1. hexagonal CaRh3Ge2 (space group P6/mmm), uniaxially strained by -3% along [0001], zero transverse strain: HISS (remark: doubtful: differences from other cells or methods may come from unequal k-meshes, smearings or other settings) electronic density of states near the Fermi level (within about 0.2 eV) 0.237 states/eV per atom
2. rhombohedral Mg4Au3Ge (space group R-3m): DFT (PBEsol) electronic density of states near the Fermi level (within about 0.2 eV) 0.289 states/eV per atom
3. tetragonal CoZn6Pd (space group P4/mmm): r2SCAN meta-GGA electronic density of states near the Fermi level (within about 0.2 eV) 0.477 states/eV per atom
4. NbNi2Si2 (space group I4/mmm): r2SCAN+SOC electronic density of states near the Fermi level (within about 0.2 eV) 0.524 states/eV per atom